We ran harmonic transition-state theory on r²SCAN+rVV10//rev-vdW-DF2 on the reaction Co(CH2CHCH2)* → Co(CH2CHCH)* + H* on Al/Co-terminated CoAl(110) (remark: the same calculation in rev-vdW-DF2 missed its lab check on barriers; the energy of spin polarization is rev-vdW-DF2's; the program warned about an electronic state; may be too high, as its change with spin is borrowed; the slab's lower magnetic state isn't used) and found that its log10 of the forward rate coefficient in s⁻¹ at 200 °C is 9.8, its log10 of the forward rate coefficient in s⁻¹ at 300 °C is 10.3 and its log10 of the forward rate coefficient in s⁻¹ at 400 °C is 10.6.